Computed values

ωB97M-V/SMD//B3LYP-D4 with no outer waters predicts that [CuF(H2O)5]²⁺ in aqueous solution (octahedral, triplet) has a Wiberg bond order of the Cu–F bond of 0.38, a lowest Cu–H2O bond order (Wiberg) of 0.18 and a max Wiberg BO for Cu–aqua bonds of 0.25.